Calculated properties

## CsRbSr2Cl6 (Cmmm)
PBEsol results
remark: doubtful: the cell and its end members may not have kept one structure
energy of mixing from CsSrCl3 and RbSrCl3 in the P4/mbm structure: 1.285 meV/atom